Simulation summary

chalcostibite copper antimony disulphide [#62] (-0.5% (001) biaxial strain) was studied in PET-MAD-S 1.6 (machine-learned potential), where its strain energy per atom equals 0.309 meV per atom and its mean in-plane stress (negative in compression) equals -0.476 GPa. Ga3B2P3Sb2 [R3m] (-0.5% biaxial strain in the (0001) plane) was studied in PET-OMAD-S (machine-learned potential), where its strain energy per atom equals 0.520 meV per atom and its mean in-plane stress (negative in compression) equals -0.855 GPa. hexagonal diamond elemental silicon [#194] (+0.5% strain applied along the [0001] axis) was studied in PET-MAD-S 1.6 (machine-learned potential), where its strain energy per atom equals 0.319 meV per atom and its stress along the uniaxial loading direction (positive for tension) equals 0.968 GPa. MgN4NiTh2 [#25] (sheared by +4.5% between the [001] and [100] axes) was studied in HSE06 hybrid DFT, where its strain energy per atom equals 1.681 meV per atom and its τ equals 0.775 GPa. Cd3HgTe6Zn2 [#8] (+1% (100) biaxial strain) was studied in r2SCAN meta-GGA, where its strain energy per atom equals 0.943 meV per atom and its mean in-plane stress (negative in compression) equals 0.455 GPa. ordered CuAlSe0.5S0.5Te [#5] (+1.5% strain applied along the [010] axis) was studied in optB88-vdW, where its strain energy per atom equals 0.755 meV per atom and its stress along the uniaxial loading direction (positive for tension) equals 0.677 GPa. calcium dioxide (CaO2) [#15] (+2% strain applied along the [010] axis) was studied in WC, where its strain energy per atom equals 1.898 meV per atom and its stress along the uniaxial loading direction (positive for tension) equals 2.543 GPa. Within optB88-vdW, β-cristobalite silicon(IV) oxide [#122] (+2% strain applied along the [110] axis) is found to have a strain energy per atom of 0.734 meV per atom and a stress along the uniaxial loading direction (positive for tension) of 0.873 GPa. Within GFN1-xTB (tight binding), 3R-tungsten(IV) sulfide (-1.6% strain applied along the [1-100] axis) (remark: doubtful: it relaxed to a cell whose proportions differ from the given one's by over 8%) is found to have a strain energy per atom of 2.758 meV per atom and a stress along the uniaxial loading direction (positive for tension) of -3.314 GPa. Within r2SCAN meta-GGA, Cl6HgPdTl2 [#12] (sheared by +1.5% between the [001] and [010] axes) is found to have a strain energy per atom of 0.156 meV per atom and a τ of 0.115 GPa. zinc blende mercury(II) selenide [#216] (+2% (110) biaxial strain) was studied in SCAN, where its strain energy per atom equals 5.329 meV per atom and its mean in-plane stress (negative in compression) equals 1.509 GPa. Within HSE06 hybrid DFT, ordered ZrMoAl0.75Ga0.25 [#38] (+1.2% (001) biaxial strain) (remark: doubtful) is found to have a strain energy per atom of 4.953 meV per atom.